Calculated properties

At the r²SCAN level, V at an Ir site in a-Ir$_{45}$Ta$_{55}$ (mean of the per-site values) (remark: not checked against measurements; a learned potential made the glass; only 2 sites gave a value; sites were chosen for an easy hop of the host's atom) shows a vacancy binding energy, E$_b$, with a neighbouring Ir vacancy (positive if attractive) of -0.34 eV.